Q: What does PBE give for an isolated sheet of PdTaNbS6 (uniaxial strain of +1.5% parallel to the shortest primitive vector)?
A: The lattice constant a is 3.331 Å, the lattice constant b is 18.24 Å, the mean distance to the nearest neighbour is 2.416 Å, the height between the outermost atoms is 3.640 Å, the shortest distance from S to its first shell of neighbours is 2.343 Å and the longest distance from S to its first shell of neighbours is 2.621 Å.

Q: What does PBEsol give for Nb2TiVSe8 [C2/m, No. 12]?
A: The lattice constant a is 11.20 Å, the lattice constant b is 6.825 Å, the lattice constant c is 6.406 Å, the density is 6.217 g/cm³, the mean distance to the nearest neighbour is 2.508 Å and the β of the conventional cell is 90.60 °.